Simulation summary

Calculations on ZrRuSi [P-62m, #189] (+1.5% [11-20] uniaxial strain) with LDA yield a DOS near EF (about ±0.2 eV) of 0.488 states/eV per atom.